First-principles data

amorphous In-Ga-Zn-O (In:Ga:Zn = 4:1:1), O atom (bonded to 1 In, 1 Ga and 1 Zn; 3.92 Å from the defect) at interstitial H (charge +1; as a hydroxyl; nearest metals Zn at 2.4 Å, Zn at 2.5 Å, In at 2.6 Å, Ga at 2.6 Å and Ga at 2.8 Å)
functional: LAK on r2SCAN geometries
remark: such values missed their lab check; a learned potential made the glass
C_Q(¹⁷O): 4.85 MHz

gaseous GaCl(NEt2), name: chloro(diethylamido)gallium
functional: G0W0@ωB97X-D3(BJ)//ωB97X-D3(BJ)
remark: not checked against measurements
binding energy of occupied level 1, counted from the highest, with levels of like energy grouped: 8.3 eV
binding energy of occupied level 2, counted from the highest, with levels of like energy grouped: 8.6 eV
binding energy of occupied level 3, counted from the highest, with levels of like energy grouped: 11.3 eV
binding energy of occupied level 4, counted from the highest, with levels of like energy grouped: 11.5 eV
binding energy of occupied level 5, counted from the highest, with levels of like energy grouped: 11.5 eV
binding energy of occupied level 6, counted from the highest, with levels of like energy grouped: 11.9 eV

surface reaction Si2Cl6(ads) → 2 SiCl3(ads) on Si-terminated C54-TiSi2(111) with 3.7 N(CH3)2 per nm² coadsorbed, supercell area of 1.36 nm²
functional: r2SCAN+rVV10//rev-vdW-DF2
remark: the same calculation in rev-vdW-DF2 missed its lab check on clean surfaces' barriers; only an estimate, as no saddle converged
forward activation barrier from the adsorbed reactant: 2.44 eV
TS energy vs. gas-phase reactant: 1.93 eV

reaction Ir(MeCp)(cod)* + O* → Ir(cyclo[CCH2CH2CHCHCH2CH2CH])(MeCp)* + OH* on Ir(211) precovered with 7.7 O per nm², 1.82 nm² cell, cod: 1,5-cyclooctadiene
functional: RPBE//rev-vdW-DF2
remark: an adsorbed state may be short-lived
activation energy relative to the separately adsorbed reactants: 1.53 eV

polar orthorhombic (Pca21) HfO2 with Mg on 6.25% of the cation sites and Nb on 12.5% of the cation sites, fully relaxed, single Hf26Nb4Mg2O64 SQS
functional: DFT-LDA
⟨ε^S⟩, static relative permittivity: 23.0
low-frequency dielectric constant along [100], the long axis, at constant strain: 20.6
low-frequency dielectric constant along [010], clamped cell: 25.3
polar-axis (c) static dielectric constant, strain-clamped: 23.1

amorphous indium gallium oxide (In:Ga = 1:5 in atomic ratio) with interstitial hydrogen, number of atoms: 180, sample index: 4
functional: r2SCAN + transition-state theory
remark: a learned potential made the glass; the activation energy is too high, to judge by measurements
log10 D_eff [cm²/s] (T = 100 °C, EF = CBM, trapping at q = -1): -18.2
log10 D_eff [cm²/s] (T = 200 °C, EF = CBM, trapping at q = -1): -14.6
log10 D_eff [cm²/s] (T = 300 °C, EF = CBM, trapping at q = -1): -12.3

cubic Mg1 Se8 Zn7 (space group F-43m, #216), Si(i) center, alloy with an ordered atomic arrangement
functional: DD-RSH-CAM
remark: a lower state may be missing; the guest may have taken a host atom's site; this method missed its lab check
E(4+/2+) - E_VBM: 1.11 eV
E_CBM - E(4+/2+): 2.09 eV

zinc-blende gallium monoarsenide (space group F-43m, #216), S(As)-H(i), charge 0, C3v symmetry, local vibrational mode: the highest of 4, mainly a stretch of Ga-H
functional: HSE06 at r2SCAN's lattice
harmonic frequency calculated in the 64-atom host supercell with one k-point: 1702 cm^-1

bare (101) surface of anatase TiO2, O atom (bonded to 2 H, and to Ti of the surface; donating 2 H bonds to O) of intact adsorbed H2O, adsorption density 0.86 nm⁻²
functional: r2SCAN on r2SCAN+rVV10 geometries
Bader charge on O in the ground state: -1.28 e
Bader charge of O with the core hole (hole charge included): -0.82 e
screening electrons gained by the adsorbate with the core hole (Bader count, which overstates charge transfer): 0.17

fluorinated monoclinic HfO2(-111), with 18.3 F per nm², then modified (O replaced by 2 F: 2.3 per nm²), recoil ejection of HfF from the surface, HfF given 11.92 eV along the outward surface normal as one unit, bound by 4 Hf-F and 1 Hf-O bonds, Hf 2.01 Å beneath the top atom, 1.31 nm² cell, T = 0 K, one MD run, leaving fragment counted as the kicked atoms and any ligands that stayed on them, without those that detached
functional: r2SCAN molecular dynamics
maximum restoring force on the departing fragment: 7.86 eV/Å
rise of the departing fragment at the greatest force: 0.92 Å

beta-gallium sesquioxide, Ag(Ga) center, charge -1, spin 1/2, on the Ga site with 6 O at a mean 2.00 Å, about C1 symmetry, nucleus: O with 3 Ga at 1.85 to 2.07 Å and 1 Ag at 2.14 Å, 2.14 Å from the atom with the most spin
functional: HSE06 hybrid DFT
¹⁷O hyperfine coupling (Axx + Ayy + Azz)/3: -55.4 MHz
¹⁷O dipolar hyperfine coupling T (A∥ = a_iso + 2T): -21.6 MHz
¹⁷O quadrupolar coupling constant CQ: -2.16 MHz
electric field gradient asymmetry parameter: 0.17
local spin population from Voronoi analysis: 0.125 electrons
spin-up minus spin-down s occupation in the atom's PAW sphere: 0.007 electrons

O-vacancy defect in an a-Ga-Zn-O film composition of Ga:Zn = 1:5 (atomic), EF = EC, 28 sampled sites capable of trapping electrons
functional: HSE06 hybrid DFT
remark: a learned potential made the glass; not checked against measurements
fraction of sites for which q = +2 is the stable charge state: 14 %

bare tetragonal SrTiO3(001), TiO2-ended, ordered monolayer of the alcohol C10H5F17O (R-OH → RO* + H*, R = 1H,1H,2H,2H-perfluorodecyl, H* on a surface anion), 2.2 molecules per nm², 2 per cell
functional: r2SCAN+rVV10 on rev-vdW-DF2 geometries
remark: not checked against measurements
per-molecule reaction energy ΔEr (from the uncoated surface and gaseous reactant, ΔEr < 0 favorable): -2.45 eV

a shorted capacitor of polar (Pca21) HfO2 (001) between Mo(110) electrodes, 8 cation planes thick, bcc Mo strained to fit the film, abrupt single-domain model, polarization counted from cubic fluorite, with 1/2 O removed for each outermost cation at its top interface
functional: r2SCAN+rVV10
remark: not checked against measurements; such voltages were far off in lab checks, mostly with the wrong sign
built-in voltage Vbi (top minus bottom electron barrier, D = 0): -0.78 V

cubic elemental rhodium (space group Fm-3m, #225), cleavage fracture on a (111) plane decorated with Se_Rh substitutional defects, 4.0 Se atoms/nm² (1 per 4 primitive surface cells), charge-neutral supercell, cleaved between atomic layers 2.19 Å apart
functional: RPBE on rescaled r2SCAN geometries
remark: not checked against measurements; may be of another magnetic state
rigid ΔW_sep per Se atom (doped minus pure crystal): -1.52 eV
maximum traction under rigid separation (estimated at the r2SCAN peak-traction opening): 22.3 GPa
relative change in cohesive strength vs. the pure crystal (estimated at the r2SCAN peak-stress separation): -25.3 %

dissociation of adsorbed SiHCl3 into SiHCl2* and Cl* on Si-terminated CoSi2(111) bearing 1.8 PF3 per nm², supercell area of 1.12 nm²
functional: harmonic transition-state theory on r2SCAN+rVV10//rev-vdW-DF2
remark: the same calculation in rev-vdW-DF2 missed its lab check on clean surfaces' barriers
base-10 logarithm of the forward reaction rate constant in s⁻¹ at 200 °C: -0.8
base-10 logarithm of the forward reaction rate constant in s⁻¹ at 300 °C: 1.5
base-10 logarithm of the forward reaction rate constant in s⁻¹ at 400 °C: 3.1
log10 of the reverse rate constant in s⁻¹ at 300 °C, per site at unit coverages: -4.5
log10 of the probability of reaction per impinging gas molecule at 300 °C, provided the layer does not block it: -10.5

pristine Co(0001), P atom (bonded to 3 H, and to 2 Co of the surface) of intact adsorbed PH3, adsorption density 1.19 nm⁻²
functional: RPBE ΔSCF on r2SCAN+rVV10 geometries
remark: not checked against measurements; at best metastable, as a reacted form is lower
EB(P 2p3/2) + Φ(adsorbate-free surface) − EB(P 2p3/2 of P bonded to 3 H in gas-phase PH3): -1.95 eV

orthorhombic zirconium(IV) oxide (space group Pca2_1, #29), polar orthorhombic, shortest axis b and longest a, shear system (001)[100], other five stress components relaxed
functional: r2SCAN meta-GGA
lowest Γ-point optical mode frequency at a shear strain of 6.1% (imaginary frequencies given as negative): 2.89 THz

a-Ga-Zn-O (cation ratio Ga:Zn = 1:2), O vacancy holding one H (charge 0; as H on metal; the missing O was bonded to 1 Ga and 3 Zn; nearest metals Ga at 1.7 Å, Zn at 2.0 Å, Zn at 2.8 Å, Zn at 3.1 Å and Ga at 3.5 Å)
functional: HSE06 on r2SCAN geometries
remark: not checked against measurements; a learned potential made the glass; the structure isn't a minimum in HSE06; it may ionize in a larger cell; this form is never the stable one in HSE06
RMS field spread σB of the whole In, Ga and H EPR hyperfine pattern about its center of gravity: 4.2 mT
second-moment width √M2 of the full In, Ga and H ESR hyperfine envelope omitting the nucleus with the largest share of M2: 3.2 mT
PR_spin (fraction of cell, ≈160 atoms): 0.033

gaseous Mg(tBu)2, name: bis(tert-butyl)magnesium
functional: binary-encounter-Bethe (BEB) theory on Hartree-Fock orbitals with an ωB97M-V threshold
remark: this method missed its lab check
maximum total electron-impact ionization cross section: 25.2 Å²

two α-In2Se3-type In2S3 layers, the upper one fourfold side down and the lower one fourfold side up, sliding from AcBbA BcCaB to AcBbA CaAbC stacking, biaxially strained by -4%, stacking written from the bottom layer up, anion sites capitalized
functional: rev-vdW-DF2
remark: not checked against measurements; a layer's own planes slip at some shifts, so it may keep its form only by symmetry
γDW (shear, Frenkel-Kontorova): 0.606 eV/nm
energy per unit length of a tensile strain soliton (FK model): 1.153 eV/nm
tensile domain wall thickness in the FK model: 7.47 nm

non-polar orthorhombic (Pbcn) HfO2 with Ga on 9.38% of the cation sites and V on 9.38% of the cation sites, stress-free, one quasi-random Hf26Ga3V3O64 cell
functional: r2SCAN meta-GGA
remark: not checked against measurements
shortest cell edge in the pseudocubic setting: 4.842 Å
middle pseudocubic lattice parameter: 5.137 Å
longest pseudocubic lattice parameter: 5.695 Å

gaseous Sn(O2CH)2, name: bis(formato)tin
functional: G0W0@ωB97X-D3(BJ)//ωB97X-D3(BJ)
remark: not checked against measurements
binding energy of occupied level 2, counted from the highest, with levels of like energy grouped: 11.7 eV
binding energy of occupied level 3, counted from the highest, with levels of like energy grouped: 11.9 eV
binding energy of occupied level 4, counted from the highest, with levels of like energy grouped: 12.3 eV
binding energy of occupied level 5, counted from the highest, with levels of like energy grouped: 15.2 eV
binding energy of occupied level 6, counted from the highest, with levels of like energy grouped: 15.4 eV
binding energy of occupied level 7, counted from the highest, with levels of like energy grouped: 15.9 eV

the second transition state in the aqueous cleavage of the Si-O bond of SiF3-OSn(OH)3 (a cluster model of a silicate of Sn) by HF2⁻, 3 further explicit waters, etchant at 1 mol/L, associative path; at this point: 2 H transfers
functional: ωB97M-V/SMD//B3LYP-D4
WBI of the Si–O bond to the leaving group: 0.69
IAO atomic charge at the Si centre: 2.04 e
q_IAO(leaving O): -0.93 e